r2SCAN+rVV10 run on a free-standing (001) film of 8 cation layers cut from polar orthorhombic (Pca21) Hf0.5Zr0.5O2, polar axis c, Hf and Zr in alternate planes, with 1 × (F⁻ added on the positive face and O replaced by F on the negative face) per 26 Å² cell (remark: not checked against measurements) finished: surface stress along the cell's 5.04 Å edge (positive if tensile) = 1.92 N/m, surface stress perpendicular to the cell's 5.04 Å edge (positive if tensile) = -0.38 N/m, magnitude of the shear surface stress along the cell's 5.04 Å edge = 2.16 N/m
r2SCAN+rVV10 run on a free-standing (010) film of 6 cation layers cut from polar orthorhombic (Pca21) HfO2, polar axis c, with 1 × (O replaced by 2 F) on each face per 26 Å² cell (remark: not checked against measurements) finished: surface stress along the cell's 5.04 Å edge (positive if tensile) = -1.49 N/m, surface stress perpendicular to the cell's 5.04 Å edge (positive if tensile) = 0.98 N/m, magnitude of the shear surface stress along the cell's 5.04 Å edge = 0.55 N/m